tetragonal cesium copper oxide (CsCuO) (I4/mmm), temperature: 300 by r2SCAN+U -> lattice thermal conductivity in its best direction at 300 K by the Boltzmann equation in r2SCAN+U 1.34 W/(m K), mean lattice thermal conductivity with one isotope of each element at 300 K by the Boltzmann equation in r2SCAN+U 1.23 W/(m K), share of the heat-carrying phonons' scattering that is by four-phonon collisions at 300 K by the Boltzmann equation in r2SCAN+U 14.0 %, free path beyond which half of the heat is carried at 300 K by the Boltzmann equation in r2SCAN+U 13.1 nm, lattice thermal conductivity along a at 300 K by the Boltzmann equation in r2SCAN+U 1.18 W/(m K), lattice thermal conductivity along b at 300 K by the Boltzmann equation in r2SCAN+U 1.18 W/(m K)
tetragonal calcium copper oxide (CaCu2O4) (I41/a), temperature: 300, grain: 50 by r2SCAN+U -> lattice thermal conductivity in its best direction at 300 K by the Boltzmann equation in r2SCAN+U 19.91 W/(m K), mean lattice thermal conductivity with one isotope of each element at 300 K by the Boltzmann equation in r2SCAN+U 16.81 W/(m K), share of the heat-carrying phonons' scattering that is by four-phonon collisions at 300 K by the Boltzmann equation in r2SCAN+U 3.5 %, free path beyond which half of the heat is carried at 300 K by the Boltzmann equation in r2SCAN+U 58.7 nm, lattice thermal conductivity along a at 300 K by the Boltzmann equation in r2SCAN+U 14.96 W/(m K), lattice thermal conductivity along b at 300 K by the Boltzmann equation in r2SCAN+U 14.96 W/(m K)
monoclinic copper tantalum oxide (Cu2Ta4O11) (C2/c), temperature: 300 by r2SCAN+U -> lattice thermal conductivity in its best direction at 300 K by the Boltzmann equation in r2SCAN+U 2.88 W/(m K), mean lattice thermal conductivity with one isotope of each element at 300 K by the Boltzmann equation in r2SCAN+U 2.18 W/(m K), share of the heat-carrying phonons' scattering that is by four-phonon collisions at 300 K by the Boltzmann equation in r2SCAN+U 17.0 %, free path beyond which half of the heat is carried at 300 K by the Boltzmann equation in r2SCAN+U 4.5 nm, lattice thermal conductivity along a at 300 K by the Boltzmann equation in r2SCAN+U 1.96 W/(m K), lattice thermal conductivity along b at 300 K by the Boltzmann equation in r2SCAN+U 1.73 W/(m K)
MnVSiO4 (Imma), temperature: 300 by r2SCAN+U (remark: without scattering by spins) -> lattice thermal conductivity in its best direction at 300 K by the Boltzmann equation in r2SCAN+U 15.76 W/(m K), mean lattice thermal conductivity with one isotope of each element at 300 K by the Boltzmann equation in r2SCAN+U 14.58 W/(m K), lattice thermal conductivity along a at 300 K by the Boltzmann equation in r2SCAN+U 15.76 W/(m K), lattice thermal conductivity along b at 300 K by the Boltzmann equation in r2SCAN+U 15.04 W/(m K), lattice thermal conductivity along c at 300 K by the Boltzmann equation in r2SCAN+U 12.90 W/(m K)
rhombohedral thulium copper oxide (TmCuO2) (R-3m), temperature: 300 by r2SCAN+U -> lattice thermal conductivity in its best direction at 300 K by the Boltzmann equation in r2SCAN+U 26.42 W/(m K), mean lattice thermal conductivity with one isotope of each element at 300 K by the Boltzmann equation in r2SCAN+U 23.65 W/(m K), share of the heat-carrying phonons' scattering that is by four-phonon collisions at 300 K by the Boltzmann equation in r2SCAN+U 12.5 %, free path beyond which half of the heat is carried at 300 K by the Boltzmann equation in r2SCAN+U 194.9 nm, lattice thermal conductivity along a at 300 K by the Boltzmann equation in r2SCAN+U 21.86 W/(m K), lattice thermal conductivity along b at 300 K by the Boltzmann equation in r2SCAN+U 21.86 W/(m K)
K2Ti3O7 (P21/m), temperature: 300 by r2SCAN+U -> lattice thermal conductivity in its best direction at 300 K by the Boltzmann equation in r2SCAN+U 5.77 W/(m K), mean lattice thermal conductivity with one isotope of each element at 300 K by the Boltzmann equation in r2SCAN+U 3.88 W/(m K), share of the heat-carrying phonons' scattering that is by four-phonon collisions at 300 K by the Boltzmann equation in r2SCAN+U 6.0 %, free path beyond which half of the heat is carried at 300 K by the Boltzmann equation in r2SCAN+U 35.9 nm, lattice thermal conductivity along a at 300 K by the Boltzmann equation in r2SCAN+U 3.69 W/(m K), lattice thermal conductivity along b at 300 K by the Boltzmann equation in r2SCAN+U 5.77 W/(m K)
NbMoO2F6 (C2), temperature: 300 by r2SCAN+U+rVV10 (remark: without scattering by spins) -> lattice thermal conductivity in its best direction at 300 K by the Boltzmann equation in r2SCAN+U 6.63 W/(m K), mean lattice thermal conductivity with one isotope of each element at 300 K by the Boltzmann equation in r2SCAN+U 4.41 W/(m K), lattice thermal conductivity along a at 300 K by the Boltzmann equation in r2SCAN+U 2.76 W/(m K), lattice thermal conductivity along b at 300 K by the Boltzmann equation in r2SCAN+U 4.76 W/(m K), lattice thermal conductivity along c at 300 K by the Boltzmann equation in r2SCAN+U 6.63 W/(m K)
rhombohedral AlB2CrO6 (R-3), temperature: 300 by r2SCAN+U (remark: without scattering by spins) -> lattice thermal conductivity in its best direction at 300 K by the Boltzmann equation in r2SCAN+U 43.05 W/(m K), mean lattice thermal conductivity with one isotope of each element at 300 K by the Boltzmann equation in r2SCAN+U 41.80 W/(m K), lattice thermal conductivity along a at 300 K by the Boltzmann equation in r2SCAN+U 43.05 W/(m K), lattice thermal conductivity along b at 300 K by the Boltzmann equation in r2SCAN+U 43.05 W/(m K), lattice thermal conductivity along c at 300 K by the Boltzmann equation in r2SCAN+U 37.07 W/(m K)
tetragonal CrO6TeZn (P42nm), temperature: 300 by r2SCAN+U (remark: without scattering by spins) -> lattice thermal conductivity in its best direction at 300 K by the Boltzmann equation in r2SCAN+U 8.69 W/(m K), mean lattice thermal conductivity with one isotope of each element at 300 K by the Boltzmann equation in r2SCAN+U 8.39 W/(m K), lattice thermal conductivity along a at 300 K by the Boltzmann equation in r2SCAN+U 8.69 W/(m K), lattice thermal conductivity along b at 300 K by the Boltzmann equation in r2SCAN+U 8.69 W/(m K), lattice thermal conductivity along c at 300 K by the Boltzmann equation in r2SCAN+U 7.35 W/(m K)
monoclinic thallium vanadium oxide (Tl5V3O12) (C2/c), temperature: 300 by r2SCAN+U -> lattice thermal conductivity in its best direction at 300 K by the Boltzmann equation in r2SCAN+U 0.78 W/(m K), mean lattice thermal conductivity with one isotope of each element at 300 K by the Boltzmann equation in r2SCAN+U 0.69 W/(m K), share of the heat-carrying phonons' scattering that is by four-phonon collisions at 300 K by the Boltzmann equation in r2SCAN+U 25.3 %, free path beyond which half of the heat is carried at 300 K by the Boltzmann equation in r2SCAN+U 1.0 nm, lattice thermal conductivity along a at 300 K by the Boltzmann equation in r2SCAN+U 0.69 W/(m K), lattice thermal conductivity along b at 300 K by the Boltzmann equation in r2SCAN+U 0.60 W/(m K)
langbeinite-type Cs2Mo3Ni2O12, temperature: 300 by r2SCAN+U (remark: without scattering by spins) -> lattice thermal conductivity in its best direction at 300 K by the Boltzmann equation in r2SCAN+U 0.91 W/(m K), mean lattice thermal conductivity with one isotope of each element at 300 K by the Boltzmann equation in r2SCAN+U 0.91 W/(m K), lattice thermal conductivity along a at 300 K by the Boltzmann equation in r2SCAN+U 0.91 W/(m K), lattice thermal conductivity along b at 300 K by the Boltzmann equation in r2SCAN+U 0.91 W/(m K), lattice thermal conductivity along c at 300 K by the Boltzmann equation in r2SCAN+U 0.91 W/(m K)
CuBe2CoO4 (P-3m1), temperature: 300 by r2SCAN+U -> lattice thermal conductivity in its best direction at 300 K by the Boltzmann equation in r2SCAN+U 155.42 W/(m K), mean lattice thermal conductivity with one isotope of each element at 300 K by the Boltzmann equation in r2SCAN+U 127.47 W/(m K), share of the heat-carrying phonons' scattering that is by four-phonon collisions at 300 K by the Boltzmann equation in r2SCAN+U 5.3 %, free path beyond which half of the heat is carried at 300 K by the Boltzmann equation in r2SCAN+U 84.5 nm, lattice thermal conductivity along a at 300 K by the Boltzmann equation in r2SCAN+U 155.42 W/(m K), lattice thermal conductivity along b at 300 K by the Boltzmann equation in r2SCAN+U 155.42 W/(m K)
tetragonal platinum titanium oxide (Pt2TiO6) (P42/mnm), temperature: 300 by r2SCAN+U -> lattice thermal conductivity in its best direction at 300 K by the Boltzmann equation in r2SCAN+U 36.24 W/(m K), mean lattice thermal conductivity with one isotope of each element at 300 K by the Boltzmann equation in r2SCAN+U 30.15 W/(m K), share of the heat-carrying phonons' scattering that is by four-phonon collisions at 300 K by the Boltzmann equation in r2SCAN+U 3.8 %, free path beyond which half of the heat is carried at 300 K by the Boltzmann equation in r2SCAN+U 85.3 nm, lattice thermal conductivity along a at 300 K by the Boltzmann equation in r2SCAN+U 26.64 W/(m K), lattice thermal conductivity along b at 300 K by the Boltzmann equation in r2SCAN+U 26.64 W/(m K)
delafossite CuO2Sc (R-3m), temperature: 300, grain: 20 by r2SCAN+U -> lattice thermal conductivity in its best direction at 300 K by the Boltzmann equation in r2SCAN+U 31.55 W/(m K), mean lattice thermal conductivity with one isotope of each element at 300 K by the Boltzmann equation in r2SCAN+U 24.28 W/(m K), share of the heat-carrying phonons' scattering that is by four-phonon collisions at 300 K by the Boltzmann equation in r2SCAN+U 19.3 %, free path beyond which half of the heat is carried at 300 K by the Boltzmann equation in r2SCAN+U 58.9 nm, lattice thermal conductivity along a at 300 K by the Boltzmann equation in r2SCAN+U 19.96 W/(m K), lattice thermal conductivity along b at 300 K by the Boltzmann equation in r2SCAN+U 19.96 W/(m K)
NaCuO2 (C2/m), temperature: 300 by r2SCAN+U -> lattice thermal conductivity in its best direction at 300 K by the Boltzmann equation in r2SCAN+U 40.05 W/(m K), mean lattice thermal conductivity with one isotope of each element at 300 K by the Boltzmann equation in r2SCAN+U 18.73 W/(m K), share of the heat-carrying phonons' scattering that is by four-phonon collisions at 300 K by the Boltzmann equation in r2SCAN+U 13.4 %, free path beyond which half of the heat is carried at 300 K by the Boltzmann equation in r2SCAN+U 24.8 nm, lattice thermal conductivity along a at 300 K by the Boltzmann equation in r2SCAN+U 6.29 W/(m K), lattice thermal conductivity along b at 300 K by the Boltzmann equation in r2SCAN+U 40.05 W/(m K)
HgNiO2 (R-3m), temperature: 300 by r2SCAN+U (remark: without scattering by spins) -> lattice thermal conductivity in its best direction at 300 K by the Boltzmann equation in r2SCAN+U 29.74 W/(m K), mean lattice thermal conductivity with one isotope of each element at 300 K by the Boltzmann equation in r2SCAN+U 21.93 W/(m K), lattice thermal conductivity along a at 300 K by the Boltzmann equation in r2SCAN+U 17.25 W/(m K), lattice thermal conductivity along b at 300 K by the Boltzmann equation in r2SCAN+U 17.25 W/(m K), lattice thermal conductivity along c at 300 K by the Boltzmann equation in r2SCAN+U 29.74 W/(m K)